r2SCAN run on NbKTe2 (#194) finished: crystal density = 5.668 g cm⁻³, average nearest-neighbor distance ⟨d_NN⟩ = 2.987 Å, a = 3.871 Å, cell length c = 17.49 Å, average distance from the Te site to its 3 nearest neighbors = 2.832 Å
r2SCAN run on Hf4CN3 (Pmmm) finished: crystal density = 13.49 g cm⁻³, average nearest-neighbor distance ⟨d_NN⟩ = 2.261 Å, a = 3.225 Å, b = 4.542 Å, cell length c = 6.455 Å, average distance from the Hf site to its 6 nearest neighbors = 2.278 Å
PBEsol run on Mg4S2SeTe (#8) finished: crystal density = 2.955 g cm⁻³, average nearest-neighbor distance ⟨d_NN⟩ = 2.512 Å, a = 15.30 Å, b = 4.215 Å, cell length c = 7.258 Å, cell angle beta (conventional cell) = 117.9 degrees
r2SCAN run on NbLaO4 (#14) finished: crystal density = 5.814 g cm⁻³, average nearest-neighbor distance ⟨d_NN⟩ = 2.028 Å, a = 5.784 Å, b = 5.248 Å, cell length c = 5.752 Å, cell angle beta (conventional cell) = 104.6 degrees [lab value: NbLaO4 (monoclinic, C2/c): density 5.906 g/cm³ (powder, X-ray density, XRD unit cell)]
r2SCAN run on ScNbS4 (P2/c) finished: crystal density = 3.459 g cm⁻³, average nearest-neighbor distance ⟨d_NN⟩ = 2.438 Å, a = 5.718 Å, b = 7.155 Å, cell length c = 6.246 Å, cell angle beta (conventional cell) = 91.33 degrees
PBEsol run on ScAl2Si (I4/mmm) finished: crystal density = 3.213 g cm⁻³, average nearest-neighbor distance ⟨d_NN⟩ = 2.706 Å, a = 3.827 Å, cell length c = 8.964 Å, average distance from the Sc site to its 12 nearest neighbors = 2.866 Å
r2SCAN run on half-Heusler TiIrAs (F-43m), +0.5% biaxial strain in the (001) plane finished: crystal density = 10.12 g cm⁻³, average nearest-neighbor distance ⟨d_NN⟩ = 2.561 Å, minimum first-shell distance around As = 2.561 Å, longest As bond length in the first coordination shell = 2.561 Å, out-of-plane strain normal to (001) = -0.583 %
PBEsol run on CaAu (#63) finished: crystal density = 7.212 g cm⁻³, average nearest-neighbor distance ⟨d_NN⟩ = 2.854 Å, a = 5.596 Å, cell length c = 4.905 Å, average distance from the Ca site to its 5 nearest neighbors = 2.997 Å
r2SCAN run on IrBaSiO6 (#149) finished: crystal density = 6.047 g cm⁻³, average nearest-neighbor distance ⟨d_NN⟩ = 1.906 Å, a = 4.977 Å, cell length c = 5.808 Å, average distance from the Si site to its 6 nearest neighbors = 1.793 Å
r2SCAN run on AlCu2Ta (#123) finished: crystal density = 10.11 g cm⁻³, average nearest-neighbor distance ⟨d_NN⟩ = 2.575 Å, a = 2.867 Å, cell length c = 6.696 Å, average distance from the Cu site to its 13 nearest neighbors = 2.732 Å
r2SCAN run on ZnCu2GeSe2S2 (#5) finished: crystal density = 5.038 g cm⁻³, average nearest-neighbor distance ⟨d_NN⟩ = 2.309 Å, a = 12.16 Å, b = 5.419 Å, cell length c = 5.433 Å, cell angle beta (conventional cell) = 116.2 degrees
PBEsol run on Fe2MgO3 (#12) (remark: not the ground state) finished: crystal density = 5.414 g cm⁻³, average nearest-neighbor distance ⟨d_NN⟩ = 2.079 Å, a = 5.019 Å, b = 8.999 Å, cell length c = 2.953 Å, cell angle beta (conventional cell) = 122.2 degrees
r2SCAN run on Ba2ZnO2Cl2 (C2/m) finished: crystal density = 4.510 g cm⁻³, average nearest-neighbor distance ⟨d_NN⟩ = 2.411 Å, a = 11.62 Å, b = 4.163 Å, cell length c = 7.863 Å, cell angle beta (conventional cell) = 121.0 degrees
r2SCAN run on Pb4CdTe3Se2 (C2/m) finished: crystal density = 7.804 g cm⁻³, average nearest-neighbor distance ⟨d_NN⟩ = 3.001 Å, a = 14.00 Å, b = 6.343 Å, cell length c = 9.888 Å, cell angle beta (conventional cell) = 134.1 degrees
HSE06+D3 run on LaCl2Br (#166) finished: crystal density = 4.278 g cm⁻³, average nearest-neighbor distance ⟨d_NN⟩ = 2.961 Å, a = 4.902 Å, cell length c = 32.42 Å, avg. 1NN shell distance (Cl site) = 3.095 Å
r2SCAN run on Ag2LiMg4 (#166) finished: crystal density = 3.787 g cm⁻³, average nearest-neighbor distance ⟨d_NN⟩ = 2.785 Å, a = 4.694 Å, cell length c = 22.05 Å, average distance from the Li site to its 14 nearest neighbors = 3.042 Å
r2SCAN run on AlCaSb (#139) finished: crystal density = 4.121 g cm⁻³, average nearest-neighbor distance ⟨d_NN⟩ = 3.078 Å, a = 4.445 Å, cell length c = 15.41 Å, average distance from the Al site to its 12 nearest neighbors = 3.155 Å
r2SCAN run on Na2MnI5Br (I4mm) finished: crystal density = 3.841 g cm⁻³, average nearest-neighbor distance ⟨d_NN⟩ = 2.777 Å, a = 7.967 Å, cell length c = 11.11 Å, average distance from the Na site to its 12 nearest neighbors = 3.981 Å
r2SCAN run on Cu5MoNbTi (#123) finished: crystal density = 8.586 g cm⁻³, average nearest-neighbor distance ⟨d_NN⟩ = 2.602 Å, a = 3.783 Å, cell length c = 7.491 Å, average distance from the Cu site to its 12 nearest neighbors = 2.656 Å
r2SCAN run on WTi3 (#38) finished: crystal density = 8.172 g cm⁻³, average nearest-neighbor distance ⟨d_NN⟩ = 2.727 Å, a = 9.088 Å, b = 3.115 Å, cell length c = 4.701 Å, average distance from the W site to its 14 nearest neighbors = 2.941 Å
r2SCAN run on Ca4Sr2Te5Se (#12) finished: crystal density = 4.406 g cm⁻³, average nearest-neighbor distance ⟨d_NN⟩ = 3.142 Å, a = 7.862 Å, b = 13.62 Å, cell length c = 7.857 Å, cell angle beta (conventional cell) = 109.5 degrees
r2SCAN run on Nb6CN2 (#162) finished: crystal density = 8.072 g cm⁻³, average nearest-neighbor distance ⟨d_NN⟩ = 2.170 Å, a = 5.342 Å, cell length c = 4.974 Å, mean N–neighbor distance (6 nearest neighbors) = 2.169 Å, mean C–neighbor distance (6 nearest neighbors) = 2.180 Å
r2SCAN run on GaAgSrN (#129) finished: crystal density = 6.094 g cm⁻³, average nearest-neighbor distance ⟨d_NN⟩ = 2.213 Å, a = 3.922 Å, cell length c = 9.893 Å, average distance from the Ag site to its 8 nearest neighbors = 2.732 Å
HSE06 run on LiAgZnBr4 (I-4) finished: crystal density = 3.990 g cm⁻³, average nearest-neighbor distance ⟨d_NN⟩ = 2.494 Å, a = 5.808 Å, cell length c = 12.33 Å, mean Ag–neighbor distance (4 nearest neighbors) = 2.718 Å, mean Li–neighbor distance (4 nearest neighbors) = 2.560 Å